Relaxed structures from a DFT study of interstitial Cu at the threading mixed (a+c) dislocation in ZnO (P63mc)

They can include metastable forms and reference structures, such as a clean host or a free molecule. Learned potentials proposed many of the starting structures, and made any amorphous part.

The defect in the dipole's cell (CuO336Zn336, charge +1), relaxed in r2SCAN:
673
Lattice="19.4025 -19.5811 2.2742 19.1206 19.5811 -3.3933 0 0 10.4225" pbc="T T T"
O 21.898 9.295 -1.96
O 17.098 12.108 -2
O 23.554 12.122 -1.987
O 20.347 12.103 -1.922
O 15.618 14.983 -1.867
O 18.905 14.914 -1.793
O 22.143 14.923 -1.808
Zn 28.347 7.508 -1.746
Zn 13.813 10.279 -1.668
Zn 26.722 10.259 -1.606
O 17.67 17.72 -1.555
O 20.884 17.714 -1.582
Zn 25.156 7.482 -1.418
Zn 17.023 10.203 -1.424
Zn 23.516 10.257 -1.385
Zn 15.458 13.043 -1.422
Zn 25.181 13.061 -1.401
Zn 26.892 4.736 -1.348
Zn 18.696 7.413 -1.315
Zn 21.954 7.451 -1.28
Zn 20.282 10.222 -1.326
Zn 18.719 13.007 -1.284
Zn 21.964 13.035 -1.275
Zn 20.52 4.661 -1.111
Zn 23.743 4.675 -1.144
Zn 17.281 15.82 -1.122
Zn 20.537 15.822 -1.105
Zn 28.887 2.092 -0.99
Zn 35.77 0.934 -0.908
Zn 32.562 1.29 -0.858
Zn 25.756 1.908 -0.902
Zn 19.298 18.619 -0.854
Zn 19.358 1.903 -0.835
Zn 22.56 1.897 -0.841
Zn 30.662 -0.533 -0.719
Zn 27.696 -0.848 -0.552
O 32.908 4.766 -0.614
Zn 24.521 -0.894 -0.534
O 8.46 1.943 -0.523
O 11.658 1.891 -0.545
Zn 34.605 3.761 -0.378
O 7.224 4.7 -0.295
Zn 26.537 -3.673 -0.206
Zn 13.014 0.562 -0.231
O 31.683 -4.415 -0.137
O 10.557 4.624 -0.138
O 9.028 7.464 -0.101
Zn 29.842 -3.584 -0.026
Zn 3.665 0.918 0.042
Zn 6.861 0.933 0.01
Zn 10.037 0.879 -0.009
O 10.686 10.297 0.03
Zn 17.02 -3.741 0.137
O 29.883 4.771 0.078
Zn 5.592 3.731 0.244
O 12.309 7.384 0.154
O 28.265 7.532 0.218
Zn 8.841 3.713 0.298
O 13.961 4.407 0.339
O 13.866 10.308 0.329
Zn 31.61 -6.36 0.423
Zn 7.361 6.533 0.424
O 26.658 10.296 0.361
Zn 12.132 3.572 0.503
Zn 31.581 3.997 0.497
O 15.473 7.365 0.476
O 25.122 7.482 0.549
O 12.34 -4.725 0.632
O 26.864 4.702 0.619
Zn 10.598 6.464 0.59
O 17.056 10.232 0.564
O 23.483 10.281 0.588
O 15.501 13.108 0.564
O 25.12 13.115 0.572
Zn 15.571 -6.569 0.68
Zn 29.939 6.647 0.653
O 18.721 7.405 0.671
O 21.952 7.442 0.695
O 20.281 10.24 0.653
O 18.723 13.05 0.697
O 21.933 13.08 0.701
O 10.737 -7.488 0.802
O 33.855 -1.744 0.762
O 17.252 4.552 0.765
O 23.75 4.643 0.83
Zn 12.228 9.273 0.777
Zn 28.329 9.391 0.826
Zn 14.002 -9.341 0.95
Zn 33.333 -3.664 0.908
O 20.537 4.621 0.873
Zn 13.827 6.324 0.925
O 17.275 15.88 0.86
O 20.505 15.882 0.875
Zn 14.04 -3.916 1.036
O 28.975 1.965 0.975
Zn 13.782 12.194 0.96
O 35.755 0.997 1.072
O 32.573 1.341 1.095
O 22.588 1.846 1.142
O 25.797 1.853 1.08
Zn 26.773 6.596 1.098
Zn 15.397 9.263 1.066
Zn 25.122 9.35 1.135
O 19.251 18.684 1.122
O 7.586 -7.467 1.188
Zn 12.416 -6.584 1.219
O 9.295 -4.689 1.208
O 30.619 -0.584 1.232
O 16.167 1.721 1.169
O 19.377 1.833 1.151
Zn 28.489 3.839 1.201
Zn 17.075 6.471 1.246
Zn 17.073 12.094 1.224
Zn 15.583 3.626 1.344
Zn 23.58 6.536 1.326
Zn 18.657 9.292 1.25
Zn 21.91 9.32 1.275
Zn 20.342 12.095 1.309
Zn 23.568 12.127 1.253
Zn 15.556 14.951 1.261
Zn 10.811 -9.334 1.411
O 24.535 -0.953 1.446
O 27.685 -0.918 1.415
Zn 20.346 6.521 1.371
Zn 18.897 14.876 1.415
Zn 22.136 14.902 1.422
O 6.202 -4.637 1.472
O 11.33 -1.947 1.506
O 14.92 -1.377 1.539
O 18.115 -1.017 1.543
O 21.333 -0.957 1.478
Zn 35.523 -0.928 1.478
Zn 18.899 3.727 1.544
Zn 25.366 3.739 1.483
Zn 32.504 -0.652 1.623
Zn 22.161 3.735 1.574
O 34.527 3.866 1.575
Zn 20.871 17.675 1.641
Zn 9.245 -6.571 1.704
O 8.171 -1.824 1.653
O 12.969 0.59 1.723
Zn 17.663 17.661 1.661
Zn 10.943 -3.834 1.758
O 20.115 -3.755 1.843
O 23.319 -3.748 1.754
O 26.556 -3.743 1.78
O 4.971 -1.835 1.756
Zn 27.446 1.005 1.796
Zn 30.691 1.484 1.831
Zn 17.822 0.909 1.912
Zn 20.993 0.949 1.884
Zn 24.207 0.954 1.851
Zn 34.232 1.958 1.891
O 23.356 -14.89 1.961
O 21.89 -6.549 2.013
O 25.129 -6.547 1.977
O 29.869 -3.674 1.974
O 3.677 0.959 2.021
O 6.883 0.983 1.988
O 10.053 0.955 1.962
O 20.138 -14.889 2.055
O 21.895 -12.119 2.113
O 25.141 -12.111 2.072
O 23.558 -9.334 2.084
O 26.819 -9.326 2.117
O 28.398 -6.522 2.095
O 16.954 -3.88 2.096
Zn 7.825 -3.712 2.088
Zn 29.341 -1.747 2.118
Zn 14.853 0.634 2.091
O 20.332 -9.345 2.203
O 18.683 -6.591 2.216
Zn 4.638 -3.721 2.237
Zn 22.944 -1.85 2.189
Zn 26.136 -1.842 2.186
O 5.61 3.776 2.228
O 16.974 -14.832 2.28
O 18.686 -12.095 2.299
Zn 19.755 -1.855 2.257
Zn 13.048 -1.451 2.328
Zn 9.83 -0.969 2.338
O 31.389 3.664 2.343
O 8.882 3.78 2.288
Zn 19.864 -18.69 2.38
O 31.663 -6.373 2.417
Zn 16.58 -1.97 2.36
Zn 6.596 -0.92 2.43
O 7.38 6.568 2.406
O 17.109 -9.329 2.489
Zn 21.738 -4.65 2.504
Zn 24.933 -4.645 2.461
Zn 28.188 -4.6 2.512
Zn 3.38 -0.937 2.492
O 12.215 3.677 2.506
Zn 21.772 -15.878 2.561
O 15.483 -12.075 2.65
O 15.481 -6.544 2.644
Zn 33.062 4.663 2.622
O 10.641 6.502 2.577
O 29.855 6.533 2.617
Zn 18.591 -15.887 2.703
Zn 23.53 -13.063 2.677
Zn 25.184 -10.251 2.717
Zn 23.517 -7.453 2.656
Zn 26.748 -7.436 2.685
Zn 18.616 -4.692 2.694
Zn 11.736 1.743 2.675
Zn 5.29 1.88 2.709
Zn 8.498 1.874 2.71
Zn 20.322 -13.072 2.788
Zn 21.971 -10.269 2.768
Zn 28.428 -10.244 2.814
Zn 20.338 -7.473 2.784
Zn 2.084 1.851 2.755
O 12.275 9.28 2.774
O 28.257 9.32 2.791
O 13.913 -9.305 2.914
Zn 30.009 -7.383 2.886
Zn 31.507 -4.444 2.921
O 13.84 -3.661 2.891
O 33.366 -3.605 2.93
Zn 7.24 4.667 2.932
O 13.883 6.325 2.928
Zn 18.775 -10.253 2.969
O 13.843 12.209 2.967
Zn 17.153 -13.035 3.052
O 12.308 -12.048 3.132
Zn 17.157 -7.463 3.086
Zn 10.539 4.578 3.074
O 26.703 6.509 3.067
Zn 9.001 7.451 3.121
O 15.438 9.251 3.063
O 25.083 9.307 3.104
O 12.326 -6.504 3.187
Zn 15.495 -4.655 3.189
O 28.37 3.682 3.172
O 17.111 6.434 3.236
O 18.675 9.275 3.234
Zn 10.634 10.289 3.25
O 17.104 12.103 3.216
O 23.561 12.117 3.224
Zn 15.591 -10.234 3.325
Zn 30.037 4.71 3.296
O 23.543 6.477 3.3
O 21.902 9.291 3.251
O 20.358 12.091 3.29
O 15.735 14.982 3.282
O 10.728 -9.28 3.377
O 35.472 -0.876 3.448
O 15.649 3.549 3.35
O 20.344 6.477 3.351
Zn 12.243 7.369 3.363
O 18.974 14.888 3.402
O 22.171 14.914 3.399
Zn 13.991 -12.975 3.503
O 18.909 3.661 3.534
O 25.298 3.653 3.458
Zn 13.845 4.402 3.52
Zn 28.353 7.492 3.458
Zn 13.809 10.284 3.538
Zn 13.999 -7.459 3.556
O 32.466 -0.611 3.577
O 22.129 3.664 3.555
Zn 26.727 10.252 3.604
O 20.916 17.709 3.623
O 9.159 -6.5 3.672
O 10.801 -3.699 3.721
Zn 15.411 7.353 3.688
O 17.734 17.722 3.65
Zn 12.405 -10.204 3.784
O 24.146 0.875 3.835
O 27.366 0.917 3.789
O 30.596 1.254 3.801
Zn 25.158 7.48 3.794
Zn 17.023 10.199 3.787
Zn 23.519 10.253 3.827
Zn 15.463 13.052 3.759
Zn 25.186 13.057 3.809
Zn 12.507 -4.669 3.881
O 17.782 0.837 3.889
O 20.951 0.874 3.864
O 34.199 2.077 3.869
Zn 26.89 4.737 3.866
Zn 18.695 7.412 3.896
Zn 21.955 7.449 3.932
Zn 20.285 10.214 3.886
Zn 18.73 12.992 3.926
Zn 21.971 13.03 3.934
Zn 10.836 -7.443 4.049
Zn 33.83 -1.893 3.951
Zn 17.212 4.604 3.975
O 7.734 -3.631 4.059
O 29.206 -1.891 4.106
O 14.774 0.581 4.051
Zn 20.517 4.663 4.101
Zn 23.74 4.679 4.069
Zn 17.413 15.817 4.084
Zn 20.581 15.82 4.108
O 4.579 -3.656 4.212
O 19.703 -1.928 4.234
O 22.894 -1.917 4.169
O 26.083 -1.914 4.17
Zn 28.901 2.079 4.218
O 16.581 -2.097 4.336
O 12.961 -1.316 4.29
O 9.738 -0.876 4.324
Zn 35.743 0.897 4.276
Zn 32.515 1.264 4.313
Zn 25.748 1.92 4.311
O 19.861 -18.641 4.36
Zn 7.631 -7.453 4.435
O 24.857 -4.7 4.441
O 6.521 -0.844 4.409
Zn 30.657 -0.642 4.396
Zn 16.15 1.857 4.379
Zn 19.354 1.906 4.378
Zn 22.553 1.904 4.372
Zn 19.353 18.629 4.361
O 21.77 -15.838 4.539
Zn 9.331 -4.716 4.456
O 21.661 -4.7 4.478
O 28.036 -4.722 4.508
O 3.322 -0.872 4.469
O 23.477 -7.473 4.631
O 32.96 4.833 4.568
O 18.565 -15.838 4.677
O 23.523 -13.034 4.654
O 21.936 -10.261 4.74
O 25.175 -10.246 4.696
O 26.728 -7.472 4.668
O 18.512 -4.757 4.66
Zn 6.203 -4.657 4.712
Zn 11.251 -2.071 4.749
Zn 21.305 -0.884 4.71
Zn 24.486 -0.881 4.684
Zn 27.643 -0.829 4.667
O 2.028 1.906 4.732
O 5.243 1.937 4.686
O 8.459 1.943 4.688
O 11.657 1.892 4.666
O 20.291 -13.044 4.761
O 28.453 -10.235 4.803
O 20.267 -7.493 4.752
Zn 14.888 -1.296 4.774
Zn 18.096 -0.905 4.768
Zn 34.606 3.761 4.813
O 18.713 -10.252 4.936
O 30.039 -7.401 4.887
O 31.343 -4.557 4.88
Zn 8.137 -1.875 4.884
O 7.224 4.701 4.917
O 17.092 -13.005 5.016
Zn 23.265 -3.684 4.99
Zn 26.426 -3.68 5.014
Zn 4.95 -1.871 4.986
Zn 13.012 0.563 4.981
Zn 18.294 -17.735 5.135
O 17.058 -7.506 5.052
O 15.333 -4.769 5.142
Zn 20.104 -3.674 5.079
Zn 29.475 -3.665 5.126
O 10.558 4.625 5.073
O 9.03 7.468 5.112
Zn 23.396 -14.924 5.196
Zn 21.888 -6.498 5.25
Zn 25.093 -6.51 5.206
Zn 6.859 0.932 5.221
Zn 10.036 0.879 5.202
O 10.692 10.308 5.245
Zn 20.204 -14.931 5.295
Zn 25.145 -12.121 5.305
O 15.502 -10.263 5.289
Zn 23.56 -9.315 5.32
Zn 26.788 -9.327 5.348
Zn 28.317 -6.525 5.33
Zn 17.013 -3.741 5.348
Zn 3.661 0.916 5.25
O 29.849 4.802 5.264
Zn 21.931 -12.126 5.353
Zn 20.367 -9.321 5.447
O 12.31 7.387 5.365
O 28.248 7.546 5.423
Zn 17.083 -14.887 5.531
O 13.888 -13.037 5.463
Zn 18.758 -12.109 5.545
O 13.887 -7.515 5.519
Zn 18.719 -6.534 5.461
Zn 5.592 3.731 5.455
Zn 8.841 3.713 5.51
O 13.869 10.31 5.534
O 13.962 4.407 5.551
Zn 7.363 6.534 5.636
O 26.652 10.301 5.571
O 12.313 -10.266 5.748
Zn 17.178 -9.335 5.732
Zn 31.568 -6.371 5.66
Cu 31.621 -2.92 5.687
Zn 12.132 3.572 5.715
Zn 31.598 4.194 5.664
O 15.473 7.365 5.687
O 12.337 -4.731 5.842
O 26.861 4.701 5.833
Zn 10.599 6.465 5.802
O 25.119 7.481 5.762
O 17.056 10.229 5.775
O 23.481 10.281 5.8
O 15.514 13.122 5.75
O 25.117 13.118 5.782
Zn 15.578 -12.117 5.888
Zn 15.569 -6.575 5.892
Zn 29.922 6.675 5.855
O 18.722 7.403 5.882
O 21.952 7.441 5.908
O 20.28 10.24 5.865
O 18.723 13.056 5.91
O 21.933 13.081 5.912
O 10.737 -7.494 6.013
O 34.002 -1.597 5.965
O 17.253 4.552 5.977
O 23.754 4.638 6.044
Zn 12.231 9.275 5.99
Zn 28.324 9.4 6.037
O 20.54 4.619 6.086
Zn 13.827 6.324 6.137
O 17.296 15.886 6.065
O 20.511 15.885 6.088
Zn 14 -9.349 6.159
Zn 14.037 -3.926 6.246
O 29.046 1.958 6.201
Zn 13.805 12.191 6.163
O 30.963 -1.251 6.265
O 35.78 1.06 6.264
O 32.53 1.358 6.307
O 25.832 1.845 6.296
Zn 26.77 6.596 6.311
Zn 15.397 9.261 6.279
Zn 25.12 9.35 6.346
O 19.262 18.688 6.335
Zn 12.416 -12.101 6.382
O 7.59 -7.473 6.399
Zn 12.415 -6.59 6.43
O 9.299 -4.692 6.418
Zn 33.919 -3.461 6.443
O 16.172 1.722 6.38
O 19.385 1.832 6.364
O 22.603 1.843 6.356
Zn 28.491 3.842 6.396
Zn 17.077 12.089 6.43
Zn 17.076 6.47 6.458
Zn 23.579 6.533 6.538
Zn 18.658 9.29 6.463
Zn 21.909 9.319 6.487
Zn 20.343 12.094 6.521
Zn 23.567 12.127 6.464
Zn 10.811 -9.341 6.62
O 27.799 -0.924 6.648
Zn 15.584 3.626 6.556
Zn 20.346 6.519 6.583
Zn 15.657 14.891 6.588
Zn 18.916 14.874 6.647
Zn 22.141 14.9 6.638
O 6.214 -4.642 6.682
O 11.334 -1.949 6.718
O 21.349 -0.958 6.692
O 24.573 -0.953 6.663
Zn 35.668 -0.842 6.706
Zn 25.369 3.732 6.696
O 14.925 -1.372 6.753
O 18.123 -1.016 6.755
Zn 18.901 3.726 6.756
Zn 22.163 3.732 6.786
O 34.518 3.889 6.771
Zn 9.247 -6.573 6.915
O 8.178 -1.825 6.863
Zn 32.617 -0.522 6.915
O 12.971 0.59 6.935
Zn 17.683 17.662 6.89
Zn 20.879 17.676 6.861
Zn 10.945 -3.835 6.969
O 23.33 -3.744 6.971
O 26.588 -3.746 6.999
O 4.986 -1.837 6.965
Zn 27.494 1.007 7.011
O 18.224 -17.675 7.11
O 20.12 -3.752 7.056
Zn 17.826 0.909 7.124
Zn 21.003 0.949 7.096
Zn 24.229 0.955 7.064
Zn 30.788 1.872 7.112
Zn 34.242 1.983 7.073
O 23.355 -14.891 7.173
O 21.891 -6.544 7.225
O 25.129 -6.54 7.188
O 29.872 -3.77 7.208
O 3.685 0.961 7.231
O 6.888 0.984 7.199
O 10.055 0.956 7.173
O 20.136 -14.895 7.266
O 21.896 -12.121 7.325
O 25.141 -12.113 7.285
O 23.56 -9.333 7.297
O 26.818 -9.331 7.332
O 28.387 -6.528 7.315
O 16.956 -3.878 7.307
Zn 7.832 -3.712 7.299
Zn 14.855 0.636 7.302
O 20.335 -9.342 7.415
O 18.687 -6.585 7.427
Zn 4.655 -3.723 7.448
Zn 22.969 -1.843 7.403
Zn 26.193 -1.831 7.386
Zn 29.406 -1.824 7.369
O 5.614 3.78 7.439
O 16.983 -14.831 7.494
O 18.692 -12.093 7.511
Zn 19.766 -1.851 7.469
Zn 13.053 -1.454 7.54
Zn 9.836 -0.969 7.549
O 8.883 3.783 7.499
O 31.384 3.782 7.5
Zn 19.853 -18.693 7.585
Zn 16.585 -1.966 7.571
Zn 6.607 -0.918 7.641
O 7.384 6.576 7.618
O 17.118 -9.317 7.698
O 31.683 -6.328 7.661
Zn 21.745 -4.645 7.717
Zn 24.949 -4.636 7.678
Zn 3.403 -0.935 7.704
O 12.215 3.678 7.718
Zn 21.77 -15.881 7.771
Zn 28.202 -4.622 7.817
O 10.641 6.505 7.788
O 29.849 6.563 7.82
Zn 18.589 -15.902 7.909
Zn 23.53 -13.065 7.889
O 15.507 -12.048 7.852
Zn 25.183 -10.254 7.932
Zn 23.517 -7.45 7.866
Zn 26.737 -7.444 7.899
O 15.481 -6.539 7.856
Zn 18.62 -4.687 7.906
Zn 11.738 1.744 7.886
Zn 5.297 1.884 7.92
Zn 8.501 1.876 7.921
Zn 33.101 4.687 7.867
Zn 20.323 -13.077 7.998
Zn 21.972 -10.27 7.978
Zn 28.433 -10.239 8.028
Zn 20.339 -7.47 7.994
Zn 2.098 1.858 7.966
O 12.277 9.283 7.986
O 28.254 9.332 8.003
O 13.916 -9.3 8.125
Zn 30.018 -7.368 8.089
O 13.839 -3.658 8.099
Zn 7.243 4.673 8.142
O 13.884 6.326 8.14
Zn 18.778 -10.251 8.179
Zn 31.62 -4.427 8.25
O 13.867 12.19 8.162
Zn 17.159 -13.034 8.262
O 12.312 -12.041 8.348
Zn 17.161 -7.453 8.298
O 33.483 -3.561 8.293
Zn 10.54 4.581 8.286
O 26.704 6.512 8.28
Zn 9.004 7.463 8.331
O 15.442 9.248 8.275
O 25.081 9.309 8.315
O 12.325 -6.501 8.398
Zn 15.496 -4.649 8.4
O 28.386 3.699 8.368
O 17.113 6.433 8.447
O 18.675 9.277 8.446
Zn 15.601 -10.213 8.538
Zn 30.024 4.767 8.545
O 23.543 6.475 8.512
Zn 10.645 10.31 8.458
O 10.725 -9.276 8.587
O 15.65 3.548 8.562
O 20.344 6.476 8.562
Zn 12.244 7.372 8.574
Zn 14.023 -12.92 8.719
O 35.512 -0.833 8.671
O 25.304 3.646 8.669
O 18.911 3.659 8.745
Zn 13.846 4.402 8.732
Zn 13.999 -7.453 8.766
O 32.456 -0.577 8.843
O 22.133 3.66 8.767
O 9.157 -6.498 8.883
O 10.801 -3.698 8.933
Zn 15.413 7.35 8.9
Zn 12.405 -10.192 8.993
O 24.154 0.866 9.044
O 27.38 0.905 8.99
O 30.635 1.357 8.99
O 34.227 2.092 9.047
Zn 12.508 -4.666 9.094
O 17.785 0.836 9.101
O 20.955 0.87 9.075
Zn 33.881 -1.804 9.214
Zn 17.214 4.603 9.186
Zn 10.835 -7.439 9.261
O 7.734 -3.63 9.27
O 29.334 -1.874 9.348
O 14.775 0.581 9.262
O 4.579 -3.655 9.424
O 19.712 -1.929 9.446
O 22.915 -1.918 9.381
O 26.129 -1.915 9.362
O 16.586 -2.097 9.547
O 12.963 -1.317 9.502
O 9.738 -0.876 9.535
O 19.874 -18.632 9.568
Zn 7.629 -7.449 9.646
O 6.522 -0.843 9.62
Zn 16.153 1.856 9.59
O 21.776 -15.831 9.75
Zn 9.331 -4.714 9.668
O 21.688 -4.693 9.691
O 24.93 -4.676 9.659
O 3.325 -0.871 9.682
O 23.495 -7.458 9.842
O 28.247 -4.619 9.809
O 18.573 -15.817 9.884
O 23.529 -13.026 9.866
O 25.189 -10.228 9.91
O 26.765 -7.433 9.883
O 18.522 -4.754 9.872
Zn 6.204 -4.656 9.925
Zn 21.32 -0.89 9.918
O 2.034 1.909 9.942
O 5.245 1.938 9.897
O 20.296 -13.034 9.971
O 21.943 -10.252 9.951
O 28.462 -10.219 10.015
O 20.275 -7.487 9.963
Zn 11.252 -2.07 9.96
Zn 14.892 -1.296 9.983
Zn 18.103 -0.908 9.978
O 18.715 -10.247 10.147
O 30.075 -7.373 10.086
Zn 8.138 -1.874 10.096
O 17.091 -12.998 10.228
Zn 23.307 -3.687 10.195
Zn 4.953 -1.87 10.2
Zn 18.323 -17.707 10.348
O 17.06 -7.502 10.264
Zn 20.121 -3.676 10.289
Zn 23.402 -14.916 10.408
Zn 25.113 -6.494 10.42
O 15.335 -4.763 10.353
Zn 20.214 -14.92 10.507
Zn 25.151 -12.108 10.516
O 15.503 -10.258 10.502
Zn 23.568 -9.303 10.53
Zn 21.898 -6.495 10.461
Zn 28.361 -6.472 10.533
Zn 21.936 -12.118 10.564
Zn 26.802 -9.299 10.558
Zn 17.083 -14.882 10.737
O 13.89 -13.026 10.679
Zn 20.371 -9.317 10.657
O 13.888 -7.509 10.729
Zn 18.724 -6.533 10.673
Zn 18.76 -12.105 10.755
Zn 17.181 -9.331 10.946
O 12.313 -10.252 10.956
Zn 15.585 -12.108 11.11
Zn 12.417 -12.084 11.59
O 18.245 -17.66 12.322
